Calculations on a neutral H interstitial defect in Au4 V1 [No. 69] (V-rich environment, 30 atoms per supercell) with PBEsol yield an energy of formation of 0.76 eV.
With WC, we obtain for a neutral Sr vacancy defect in Ag3 Ga2 Sr1 [No. 191] (relative to the pure elements, supercell of 36 atoms) (remark: doubtful: it includes the strain energy of another functional's geometry) an energy of formation of 2.70 eV.
With BEEF-vdW, we obtain for a neutral O interstitial defect in Pd1 S8 V4 [No. 119] (relative to the pure elements, supercell of 26 atoms) (remark: doubtful: it includes the strain energy of another functional's geometry) an energy of formation of -0.77 eV.
Calculations on a neutral Co vacancy (next to 12 Co) in Co7Cu [Fm-3m] (32-atom cell, Cu-rich) with r2SCAN+rVV10 yield an energy of formation of 1.70 eV.